DFT results

- Mn₂ZnGaGe₂ (Cmcm, #63): vdW-DF-cx (remark: doubtful: it includes the strain energy of another functional's geometry) ΔE_mix vs. I4/mmm MnGaGe and I4/mmm MnZnGe -17.24 meV per atom